DFT results

Compound; Space group; System; Functional; Remark; Result
Si3N4/Al0.25Ga0.75N structure with polar interfaces; -; "N atom (bonded to 2 Al at 1.84 to 1.96 Å and 2 Ga at 1.90 to 1.91 Å; 4.6 Å from the defect's centre; 1.3 Å into the Al0.25Ga0.75N from the interface at the N face (000-1) of Al0.25Ga0.75N) at an N vacancy (charge +2; spin moment 1 μB; 5.8 Å into the Al0.25Ga0.75N from the interface at the N face (000-1) of Al0.25Ga0.75N) in a stack"; HSE; one small model of the interface; N IAO charge (ground state) -1.01 e
orthorhombic Hf0.5Zr0.5O2 between W(001) electrodes with 6.0 more O per nm²; -; "Zr atom (bonded to 6 O at 2.04 to 2.25 Å; 3.4 Å from the defect's centre; 3.1 Å into the orthorhombic Hf0.5Zr0.5O2 from the electrode's outer plane that the polarization points towards) at C on O's site (in the electrode's outer plane that the polarization points towards) in a stack"; r²SCAN; "one small model of the interface; the stack has a lower, rebuilt form; atoms move off their sites"; "ground-state Bader charge of Zr 2.60 e; number of electrons gained by the core-ionized atom in bands within ~1 eV of E_F 0.85"
hexagonal La2O3; P-3m1; vanadium (V, which isn't a vacancy) on La's site, net spin 1 μB at charge +1 and 2 μB at charge 0; DD-r2SCAN; -; "ΔQ in the one-dimensional configuration coordinate diagram (+1/0) 2.48 amu^½ Å; largest atomic displacement between the +1 and 0 charge states 0.15 angstrom"
a-InGaZnO (In:Ga:Zn = 5:1:6); -; "In atom (bonded to 5 O; 2.24 Å from the defect) at an O vacancy (charge +2; the missing O was bonded to 1 In and 2 Zn; nearest metals In at 2.2 Å, Zn at 2.7 Å, Zn at 2.8 Å, Zn at 2.8 Å and Zn at 3.0 Å)"; r²SCAN; "such values missed their lab check, which had only other elements; a learned potential made the glass; includes a lasting rearrangement of the glass; the sign means little, as η is near 1"; "QCC C_Q for In-115 299 MHz; electric-field-gradient (EFG) asymmetry η 0.95"
bare Mo(110) surface; -; "C atom (in C5H5; bonded to H and 2 C, and to 2 Mo of the surface; one of 4 alike) of the adsorbed product of the step CoCp2 → Co(C5H5)* + C5H5*, surface coverage 0.89 nm⁻²"; RPBE ΔSCF on r2SCAN+rVV10 geometries; "its lab check passed, but had no case like this; the product may have lower forms"; binding energy of the C 1s photoemission line (zero at the Fermi level, calibrated using one measured line) 284.30 eV
low-density amorphous structure of InGaZnO4 at 5.53 grams per cubic centimetre; -; "In atom (bonded to 5 O; 3.78 Å from the defect) at interstitial H (charge +1; as a hydroxyl; nearest metals Zn at 2.4 Å, Ga at 2.7 Å, Zn at 2.8 Å, Ga at 2.8 Å and Zn at 2.9 Å)"; r²SCAN; "such values missed their lab check, which had only other elements; a learned potential made the glass"; "QCC C_Q for In-115 -185 MHz; electric-field-gradient (EFG) asymmetry η 0.83"
oxidation of the Si-H bond of Si(OSiH3)(SiH3)2-H by H2O2 in aqueous HCl-containing solution, Si(OSiH3)(SiH3)2-H modelling native SiOx on Si; -; cluster + 3 explicit waters, 1 mol dm⁻³ etchant as a preassociated complex, competing non-lowest path, single-step oxidation; ωB97M-V/SMD//B3LYP-D4; "this method missed its lab check; probably too high, as this functional overestimates saddles with a long O-O bond"; effective activation Gibbs energy at 25 °C (maximum rise above the lowest preceding minimum, reactants included) 130.2 kJ mol⁻¹
RuTi; Pm-3m; Pd migration by the vacancy mechanism, on Ru's site, paired with a vacancy of Ru, rich limits set by the pure elements or spontaneous vacancies, ignoring other compounds; PBEsol on r2SCAN geometries; "the same calculation in r2SCAN missed its lab check; an upper bound; diffusion in real samples may be far faster"; "E_a for diffusion, equilibrium c_v, Ru-rich 6.63 eV; E_a for diffusion, equilibrium c_v, Ti-rich 5.12 eV"